DFT results

In2O3 (Ia-3) with Zr on 1.56% of the In sites (4.8×10²⁰ cm⁻³), periodic array of neutral dopants, site beside 6 O, at the undoped r2SCAN lattice, site symmetry 2, no spin-orbit coupling by TASK on r2SCAN geometries (remark: the same calculation in HSE06 missed its lab check; another form is close in energy, and other methods may prefer it) -> computed energy gap change due to doping, between the band edges of host character 0.030 eV